DFT results

1. amorphous InGaZnO₄ cooled from the melt at 270 K/ps, Zn atom (bonded to 4 O at 1.87 to 2.12 Å), defect-free, quenched sample 6: LAK on r²SCAN geometries (remark: such values missed their lab check; a learned potential made the glass; the sign means little, as η is near 1) quadrupole coupling C_Q of ⁶⁷Zn -31.7 MHz